{"compound": "Na3In3CrBr8", "space_group": "#12", "method": "r²SCAN+U+rVV10", "electron DOS mass m_de [mₑ]": 2.8, "effective density of states in the conduction band at 300 K [cm^-3]": 1.2e+20, "energy difference from the first conduction band to the next with the same spin [eV]": 1.06, "E_CBM(opposite spin) − E_CBM [eV]": 0.75, "m_h [mₑ]": 6.2, "valence band DOS mass [mₑ]": 3.2}
{"compound": "Nb3GaSi", "space_group": "#65", "method": "r²SCAN", "single-crystal elastic constant C44 [GPa]": 135, "single-crystal elastic constant C55 [GPa]": 137, "single-crystal elastic constant C66 [GPa]": 105}
{"compound": "Rb4KCuSb2", "space_group": "#166", "method": "r²SCAN+rVV10", "electron DOS mass m_de [mₑ]": 0.22, "effective density of states in the conduction band at 300 K [cm^-3]": 2.5e+18, "gap to the next-higher conduction band [eV]": 1.24, "m_h [mₑ]": 2.6, "valence band DOS mass [mₑ]": 6.6, "effective density of states in the valence band at 300 K [cm^-3]": 4.3e+20}
{"compound": "Al2GeO4", "space_group": "#40", "method": "r²SCAN", "dE_g/dP [meV/GPa]": 60.0, "calculated hydrostatic deformation potential of the gap (dE_g/dlnV) [eV]": -3.54, "K [GPa]": 59.1}
{"compound": "Cs2CeCl8", "space_group": "#12", "method": "r²SCAN+rVV10", "⟨V_Bader⟩(Cs) [Å^3]": 39.4, "⟨V_Bader⟩(Ce) [Å^3]": 17.4, "⟨V_Bader⟩(Cl) [Å^3]": 33.2}
{"compound": "Hf3Zr3FeAl2", "space_group": "P-62m", "method": "r²SCAN", "modulus of the Fe atomic spin moment with SO coupling [μ_B]": 1.43}
{"compound": "MgAu5Bi", "space_group": "#123", "method": "r²SCAN", "real part ε_1 of the complex permittivity for 633 nm light": -19, "imaginary part of the dielectric function at 633 nm": 14}
{"compound": "Mg2GaAl2", "space_group": "#65", "method": "r²SCAN", "formation energy from the elements [eV atom⁻¹]": -0.01}